Calculated properties

Task: estimate the DFT-r2SCAN result for aluminum substituted for scandium at the coincidence-site-lattice (CSL) interface of Al₃Sc(111) and Ru(0001) (antisite coverage of one per 0.87 nm², surface unit cells matched 3:13, relative rotation 16.1°, 2.7% and 2.7% strain on Ru) (remark: not checked against measurements; an idealized interface, with no sites tried inside the Ru; the conductor would break within itself first).
Answer: free-surface segregation energy from a substitutional site in bulk Al3Sc (negative if bound) (antisite atom on the Ru fracture surface) -0.86 eV